Calculated properties

RPBE on r2SCAN geometries gives shear displacement of 1/6[1̄1̄2] across the (111) slip plane in hafnium nitride (HfN) (#225) (remark: not checked against measurements) an unstable stacking fault energy γ_usf with relaxation only normal to the slip plane of 1313 mJ/m² and a generalised stacking fault energy at complete slip, with relaxation restricted to the normal direction of 876 mJ/m². r²SCAN gives monoclinic (P21/c) HfO2 with La on 6.25% of the cation sites and Nb on 6.25% of the cation sites (clamped to the polar phase's (001) plane at 0% biaxial strain, in its own lowest orientation, one quasi-random Hf28La2Nb2O64 cell) (remark: not checked against measurements) an average clamped static dielectric constant of 19.9, an out-of-plane static dielectric constant (constant strain, long axis parallel to the film normal, twofold axis perpendicular to it) of 16.4, an orientationally averaged ε_∞ of 4.69, a lowest eigenvalue of the clamped static dielectric tensor of 16.0, a second-largest principal static permittivity at constant strain of 21.4 and a greatest principal value of the static relative permittivity tensor at zero strain change of 22.1. r²SCAN gives a freestanding 1.77-nm-thick (110)-oriented thin film of iridium (Ir) (#225) (thickness 13 ML, temperature 300 K, current direction [11̄0]) (remark: not checked against measurements) a width-normalized ballistic conductance of 34.3 G₀/nm, a specific ballistic conductance G_b/A of 1.50 ×10¹⁵ S/m², a bulk-normalized ballistic conductance per area of 0.748 and a conductivity normalised by its bulk value at the same constant τ of 0.562. PBE0-D3(BJ)/SMD//B3LYP-D4 predicts that the aqueous cleavage of the Ge-H bond of GeH(GeH3)2-H (a cluster model of germanium) by OH⁻ with N(CH3)4⁺ (direct reaction with 1 M pre-associated etchant without forming an adduct, 3 extra explicit solvent waters) (remark: this method missed its lab check; no saddle was found, so a constrained structure stands in for it) has a Gibbs energy at 25 °C of transition state 1 (Ge–O formation with Ge–H scission) with respect to the infinitely separated reactants of 111.5 kJ/mol. RPBE gives Ta in the Mo Σ17 (530)[001] symmetric tilt GB (bcc) (one impurity atom per 0.87 nm²) (remark: only its sign in r2SCAN was checked against measurements) a Rice-Wang change in cleavage work per impurity atom (negative when embrittling), impurity left in place on cleavage of 0.16 eV. RPBE + a wind-force scattering model predicts that the hop of a host Mo atom into an adjacent Mo vacancy in trimolybdenum silicide (Mo₃Si) (#223) (hop length 2.99 Å, hop vector (0.5, 0.25, -0.25) in units of the lattice vectors a, b, c) (remark: the same calculation in r2SCAN missed its lab check; its sign is often wrong in transition metals) has an electron-wind coefficient K = Z*_wind ρ for current along the jump (negative for a push along the electron flow) of -81 uOhm cm. LC-ωPBE-D3(BJ)/SMD//B3LYP-D4 gives the aqueous cleavage of the Si-Ge bond of Si(GeH3)(OH)2-GeH3 (a cluster model of SiGe) by water (3 further explicit waters, in pure water, associative path) (remark: this method missed its lab check; in ωB97M-V/SMD it lies below a neighboring minimum, so is no barrier from that side) a relative Gibbs energy of TS1 (Si-O bond forming and H transfer, 25 °C, separated reactants taken as zero) of 75.4 kJ/mol and a free energy of the H-transfer transition state TS3 relative to the isolated reactants at 25 °C of 57.8 kJ/mol. HSE06 on r2SCAN+rVV10 geometries gives polar orthorhombic (Pca21) HfO2 with Ce on 12.5% of the cation sites (stress-free, one quasi-random Hf28Ce4O64 cell, uniform polarization reversal with the polar and spacer layers swapping roles) (remark: not checked against measurements; may be too low, as this method's own top may lie elsewhere; another path to the same state is lower) a ΔE_sw (switching barrier) of 37.6 meV per formula unit. RPBE//rev-vdW-DF2 predicts that Mo₅Si₃(110)-Si surface carrying an atomic H adlayer (in-plane cell area 1.01 nm²) (remark: not checked against measurements) has an average formation energy per adsorbed species at 13.9 per square nanometre, relative to H₂ in the gas phase of -0.07 eV, an average formation energy per adsorbed species at 15.9 per square nanometre, relative to H₂ in the gas phase of -0.03 eV, an average formation energy per adsorbed species at 19.9 per square nanometre, relative to H₂ in the gas phase of 0.04 eV and an average formation energy per adsorbed species at 23.9 per square nanometre, relative to H₂ in the gas phase of 0.13 eV. GGA-PBEsol gives Sn_4 supported on bare W₂N(001) with the tetragonal β-Mo₂N structure (lowest-energy structure found, unreacted with the surface) (remark: the same calculation in r2SCAN+rVV10 missed its lab check; the program warned about an electronic state; the surface is metastable, as it has a lower form) a detachment energy of one atom to an isolated adatom of -0.14 eV and a binding energy per atom relative to free atoms (positive = bound) of 4.69 eV. RPBE gives cluster of 6 W atoms on Cu(111) (no reaction with the surface) (remark: the same calculation in r2SCAN+rVV10 missed its lab check; a larger cell may hold a lower, longer shape; rests on an intact structure that is metastable against reacting with the surface) an energy of the heaped or upright form less the flat-lying form of -0.63 eV. transition-state theory on HSE06-D3(BJ)//r2SCAN+rVV10 gives the etch step (*O)2Si(CH3)2 + HF(g) + HF(g) → (*O)SiF(CH3)2 + *OH + HF(g) (HF breaking the Si-O back bond, with a second HF as the proton's relay) on a-SiO₂ with 4.1 Si-CH₃ groups/nm² (Si site with initial bond lengths Si-O 1.64, 1.65 Å and Si-C 1.84, 1.85 Å, breaking the 1.65 Å bond, 1.45 nm² cell) (remark: r2SCAN+rVV10 missed its lab check on barriers; may include the release of crowding strain; one patch of a glass that a learned potential made; one site of one small amorphous model) a log10 of the rate constant in s⁻¹ for reaction from the adsorbed state at 25 °C of -8.0, a log10 of the rate constant in s⁻¹ for reaction from the adsorbed state at 250 °C of 0.3 and a log10 of the rate constant in s⁻¹ for reaction from the adsorbed state at 600 °C of 4.6.